* orthorhombic GaAs (Cmc2$_{1}$), Te$_\text{As}$ center, +1% (10$\bar{1}$0) epitaxial strain, dopant fraction 1/16: DFT (PBEsol) calculated largest energy gap near the Fermi level 0.293 eV, calculated gap between the highest occupied and lowest unoccupied levels 0.000 eV [measured: undoped GaAs (sphalerite, F-43m): band gap 1.42 eV (298 K)]
* ThSi2-type BaGe$_{2}$ (110), slab thickness = 5.0 Å: PW91 calculated E$_{gap}$ 0.00 eV [measured: bulk BaGe2 (orthorhombic, Pnma): band gap 1.0 eV]